crystal; symmetry; case; expt.; functional; remark; conduction-band effective mass [m_e]
C6H8Cl4Hg2N2; P-1, no. 2; -; -; HSE06+D3(BJ); -; 1.81
Ti3Pt3Ge2Si; Imm2, no. 44; -; -; DFT (PBEsol); doubtful; 0.53
TlGaSSe; P3m1, no. 156; -; -; AK13; -; 0.20
Ba2MnP2O8; C2/m, no. 12; +0.8% (001) biaxial strain; -; r2SCAN meta-GGA; -; 1.24
C6H5FN2; P-1, no. 2; external pressure of 1.5 GPa; -; HSE06+D3(BJ); doubtful; 5.25
MgCdZnSe3; P63mc; at 6 GPa; -; DFT-LDA; -; 0.12
Cs2LiFeCl6; Fm-3m, no. 225; -; -; optPBE-vdW; "not the ground state; doubtful"; 3.26
C4H20Al4Cl2P2O6; P-1; -; -; DFT-LDA; -; 1.56
TlNO2; P3121; +2.4% biaxial strain in the (0001) plane; -; DFT (PBEsol); -; 1.12
ordered Cs0.25Rb0.25K0.5SrBi; I4mm, no. 107; +1.6% (001) biaxial strain; -; r2SCAN meta-GGA; -; 0.19
GaBN2; P-4m2, no. 115; -; -; optB88-vdW; -; 0.48
MgBe3Ge4P8; C2; -2.25% biaxial strain in the (001) plane; -; r2SCAN meta-GGA; doubtful; 0.35
Mg5HgS4Te2; P3m1; -; -; MS0; -; 0.24
C5H10N10O2; P-1, no. 2; -; -; r²SCAN+D3(BJ); doubtful; 6.16
selenious anhydride; P212121, no. 19; -; -; r²SCAN+D3(BJ); doubtful; 1.94
C18H16N2O4; P-1, no. 2; external pressure of 3 GPa; -; EV93; doubtful; 2.94
elemental fluorine; I-43m, no. 217; -; -; HSE06+D3; -; 1.75
ZnSn2O3; P4mm; -; -; r²SCAN+D3(BJ); -; 0.84
Mg4CoSTe4; I-4, no. 82; -; -; mBEEF; doubtful; 2.81
Ge2H12B2N2; P21/c; at 3 GPa; -; r²SCAN+rVV10; -; 0.57
PbInAlF6; P312, no. 149; -; -; DFT (PBEsol); doubtful; 1.72
moganite (silicon(IV) oxide); C2/c, no. 15; -1.5% uniaxial strain parallel to [100]; SiO2 (amorphous): electron mass = 0.5 m_e (film, tunnelling effective mass, thermally grown thin oxide, Fowler-Nordheim tunnelling); r2SCAN meta-GGA; -; 0.49
YGaAl2N4; C2/m, no. 12; with the lattice vectors of InGaAl2N4; -; r2SCAN meta-GGA; -; 0.46
AuHg2AlS4; I-42m; -; -; r2SCAN meta-GGA; doubtful: the gap is so narrow that the bands may be inverted; 0.07